- Zn2HfGeO6 in R3, Nb substituting for Ge, 1 in 4: DFT-PBE (remark: doubtful: it includes the strain energy of another functional's geometry) ΔE_sub -2.0 eV
- MoGeSi in I4mm, tetragonal, substitutional W impurity at the Mo site, 1/9 substitution: DFT-PBE ΔE_sub 0.6 eV
- InGa2AlO6 in R3, rhombohedral, substitutional Cd impurity at the Al site, 1/4 substitution: DFT (LDA) (remark: doubtful: it includes the strain energy of another functional's geometry) ΔE_sub 7.6 eV
- GaS in R-3m, Zn substituting for Ga, under +2.4% of biaxial strain in the (0001) plane, 1 in 14: PBE+D3(BJ) ΔE_sub 0.7 eV
- GeSi5 in P-1, Sb substituting for Ge, 1 in 4: DFT-PBEsol (remark: doubtful) ΔE_sub 0.8 eV
- Pt2SSe3 in P3m1, Br substituting for Se (site 1 of 3), 1 in 12: PBE+D3(BJ) ΔE_sub 0.5 eV
- CsBrF4 in C2/m, monoclinic, substitutional Se impurity at the Br site (site 2 of 2), 1/4 substitution: rev-vdW-DF2 (remark: doubtful: it includes the strain energy of another functional's geometry) ΔE_sub -1.4 eV
- Re2Al in I4/mmm, tetragonal, substitutional Mn impurity at the Re site, 1/18 substitution: DFT-PBEsol ΔE_sub 0.2 eV
- V3Co in Pm-3n, cubic, substitutional Ni impurity at the Co site, 1/8 substitution: DFT-PBE ΔE_sub 0.2 eV
- HfTi3N4 in R-3m, C substituting for N (next to 3 Hf and 3 Ti), 1 in 16: DFT (r2SCAN) ΔE_sub 1.5 eV
- BN, Si substituting for B in a sheet, under +1.6% of biaxial strain in its plane, 1 in 16: DFT-PBEsol ΔE_sub 2.8 eV
- GeC3O8 in C2, monoclinic, substitutional Ga impurity at the C site (site 2 of 2), 1/6 substitution: DFT-PBEsol ΔE_sub -1.5 eV
- MoSSe in P-3m1, Sb substituting for Mo, under -3% of biaxial strain in the (0001) plane (on the ordered crystal's own axes), 1 in 8: PET-OMat-S+D3(BJ) (machine-learned potential) ΔE_sub 5.5 eV
- CoNiSi4 in P4/mmm, tetragonal, substitutional Zn impurity at the Co site, 1/4 substitution: DFT-PBEsol ΔE_sub 3.7 eV
- Mg2Zn3O5 in C2/m, monoclinic, substitutional N impurity at the O site (site 1 of 3), 1/15 substitution: DFT-PBEsol (remark: doubtful: it includes the strain energy of another functional's geometry) ΔE_sub 4.6 eV
- AlB2P3 in P3m1, trigonal, substitutional Zn impurity at the Al site, 1/4 substitution: optB88-vdW (remark: doubtful: it includes the strain energy of another functional's geometry) ΔE_sub 0.7 eV
- HfSnS3Se in P3m1, trigonal, substitutional Cl impurity at the S site (site 2 of 3), 1/12 substitution: SevenNet-l3i5+D3(BJ) (machine-learned potential) ΔE_sub -0.4 eV
- In5PAs4 in Cm, monoclinic, substitutional Ge impurity at the As site (site 1 of 4), 1/12 substitution: MACE-MPA-0 (machine-learned potential) ΔE_sub 0.8 eV
- Ba2NbRuO6 in Fm-3m, cubic, substitutional La impurity at the Ba site, 1/8 substitution: MACE-MPA-0 (machine-learned potential) ΔE_sub -1.0 eV
- nitratine (NaNO3) in R-3c, Li substituting for Na, 1 in 8: PET-MAD-S 1.6 (machine-learned potential) ΔE_sub 0.0 eV
- W4S5Se3 in P3m1, trigonal, substitutional Cl impurity at the S site (site 4 of 5), 1/15 substitution: DFT (LDA) (remark: doubtful: it includes the strain energy of another functional's geometry) ΔE_sub 1.4 eV
- trigonal Se in P3221, trigonal, Cl on a lattice site, 1/27 substitution: PBE+D3(BJ) ΔE_sub 0.3 eV
- CdCl2 in C2/m, monoclinic, substitutional Zn impurity at the Cd site, 1/12 substitution: rev-vdW-DF2 ΔE_sub 0.1 eV
- GeSi11 in P1, triclinic, substitutional B impurity at the Si site (site 4 of 6), 1/33 substitution: SCAN (remark: doubtful: it includes the strain energy of another functional's geometry) ΔE_sub 0.9 eV
- fluorite-type CoSi2, substitutional Ni impurity at the Co site, 1/8 substitution: DFT-PBE (remark: doubtful: it includes the strain energy of another functional's geometry) ΔE_sub -0.2 eV
- YAg2 in I4/mmm, tetragonal, substitutional Sc impurity at the Y site, 1/9 substitution: PET-OMat-S (machine-learned potential) ΔE_sub 0.2 eV
- MgHgS2 in P-4m2, Zn substituting for Hg, 1 in 8: MACE-MPA-0 (machine-learned potential) ΔE_sub -1.3 eV
- Li2BrCl in Imma, orthorhombic, substitutional I impurity at the Br site (site 1 of 2), 1/8 substitution: RPBE (remark: doubtful: it includes the strain energy of another functional's geometry) ΔE_sub 0.9 eV
- Ba2SnTiO6 in P4mm, N substituting for O (next to 2 Sn), 1 in 24: SevenNet-l3i5 (machine-learned potential) ΔE_sub 4.9 eV
- IrSbS in Pmn21, Cl substituting for S, 1 in 8: DFT (LDA) ΔE_sub 1.4 eV
- WMoSe4 in P-1, Bi substituting for Mo, 1 in 4: r²SCAN+rVV10 (remark: doubtful: it includes the strain energy of another functional's geometry) ΔE_sub 5.5 eV
- InGaSeTe in P-6m2, hexagonal, substitutional As impurity at the Te site, 1/8 substitution: PBE+D3 (remark: doubtful: it includes the strain energy of another functional's geometry) ΔE_sub 0.7 eV